First-principles data

marcasite ruthenium diphosphide was studied in HSE06 hybrid DFT, where its calculated band gap equals 1.18 eV. Experiment gives it an optical gap of 0.8 eV (300 K, direct).

As1 H6 Na3 O7 (R3) was studied in r2SCAN meta-GGA, where its calculated band gap equals 4.46 eV.

Within DFT (PBE), cubic caesium lead bromide (under biaxial strain of +2% in the (111) plane) is found to have a calculated band gap of 1.70 eV.

Within DFT (PBEsol), O4 Si1 Sn1 (C2) is found to have a calculated band gap of 2.40 eV.

hafnium germanate (P-4m2) (at the lattice parameters of HfTiO4) was studied in HSE06 hybrid DFT, where its calculated band gap equals 2.13 eV.

Within DFT (PBEsol), Ag1 Nb3 Pt1 W3 (Pmmm) is found to have a calculated band gap of 0.00 eV.

Within GW (G₀W₀@PBE), CO2 (P6222) is found to have a calculated band gap of 9.26 eV.

Cu2 Ga1 O4 Sc1 (P-3m1) (-1.6% [0001] uniaxial strain) was studied in GW (G₀W₀@PBE), where its calculated band gap equals 2.27 eV.

Within DFT-LDA, ScSbTe3 (C2) is found to have a calculated band gap of 0.25 eV.

Al1 Ga1 N2 (P3m1) (under biaxial strain of -0.75% in the (0001) plane) was studied in HSE06@PBE, where its calculated band gap equals 4.03 eV.

K3MoF6 (Fm-3m) (at 10 GPa) was studied in HSE06@PBE, where its calculated band gap equals 3.29 eV.

zinc-blende germanium carbide was studied in DFT (PBEsol), where its calculated band gap equals 1.52 eV.